ordered In0.8Al0.1Ga0.1Sb (space group Cm); r²SCAN; excess enthalpy over a mechanical mixture of Imm2 In4GaSb5 and Imm2 In4AlSb5: 0.211 meV per atom